{"compound": "(001) facet of monoclinic-phase HfO2, fluorinated to 7.6 bridging F per nm²", "system": "O atom (bonded to C) of intact adsorbed CO2, 0.95 nm⁻² coverage", "method": "r2SCAN on r2SCAN+rVV10 geometries", "remark": "one of several forms of this termination; the surface is metastable, as it has a lower form", "Bader effective charge of oxygen in the ground state [e]": -1.07}